With DFT (r2SCAN), we obtain for Hf3TiO8 [I-42m] a mean atomic volume of 10.9 Å³/atom.